Simulation summary

compound	space group	case	theory	remark	result
Ti3Rh2Cu2Al	Pmm2, orthorhombic	-	BLYP	-	density of electronic states g(E) within roughly 0.2 eV on either side of the Fermi level 0.932 states/eV per atom
Ca2La2Pd2CuAg	Cm	at 1 GPa	HSE12s+SOC	-	density of electronic states g(E) within roughly 0.2 eV on either side of the Fermi level 0.572 states/eV per atom
CoCuInSb	P2/m, monoclinic	+1.6% uniaxial strain along [010]	GGA-PBEsol	-	density of electronic states g(E) within roughly 0.2 eV on either side of the Fermi level 0.504 states/eV per atom; elastic strain energy 1.519 meV/atom; uniaxial stress (+ tensile, − compressive) 1.866 GPa
InSbSe4	C2/m, monoclinic	on the lattice of RhSbSe4	GGA-PBEsol	-	density of electronic states g(E) within roughly 0.2 eV on either side of the Fermi level 0.621 states/eV per atom
MgLa4Ag2Zn	R-3m, rhombohedral	on the lattice of MgSc4Ag2Zn	r2SCAN+D3(BJ)	-	density of electronic states g(E) within roughly 0.2 eV on either side of the Fermi level 0.767 states/eV per atom
VPt3	Pm-3m	-	SOGGA	-	density of electronic states g(E) within roughly 0.2 eV on either side of the Fermi level 1.052 states/eV per atom; average Fermi velocity 2.524 10⁵ m/s; spin polarisation near the Fermi level 73.71 %; polycrystalline shear modulus in the Voigt-Reuss-Hill approximation 130.7 GPa; Young's modulus (Voigt–Reuss–Hill average) 340.2 GPa; elastic stiffness coefficient c11 408.3 GPa
CaCu4In	F-43m, cubic	at 4 GPa	r²SCAN	-	density of electronic states g(E) within roughly 0.2 eV on either side of the Fermi level 0.425 states/eV per atom
Ru2RhNiAl4	P4mm, tetragonal	-	HSE06	doubtful	density of electronic states g(E) within roughly 0.2 eV on either side of the Fermi level 0.247 states/eV per atom
HfTa	Pm-3m, cubic	-0.75% biaxial strain in the (001) plane	r²SCAN	-	density of electronic states g(E) within roughly 0.2 eV on either side of the Fermi level 1.797 states/eV per atom; average Fermi velocity 4.354 10⁵ m/s; elastic strain energy -2.100 meV/atom; mean biaxial stress (tension positive) 0.728 GPa
NbRe	Cmmm, orthorhombic	-	LDA	-	density of electronic states g(E) within roughly 0.2 eV on either side of the Fermi level 0.594 states/eV per atom; average Fermi velocity 7.008 10⁵ m/s
α-NiS	P63/mmc	-2.25% biaxial strain in the (0001) plane, other dimensions held	LDA	-	density of electronic states g(E) within roughly 0.2 eV on either side of the Fermi level 0.571 states/eV per atom; elastic strain energy 16.31 meV/atom; mean biaxial stress (tension positive) -10.07 GPa
HfZr3N4	C2/m	+1.5% uniaxial strain along [100]	vdW-DF2	-	density of electronic states g(E) within roughly 0.2 eV on either side of the Fermi level 0.356 states/eV per atom; elastic strain energy 2.436 meV/atom; uniaxial stress (+ tensile, − compressive) 4.139 GPa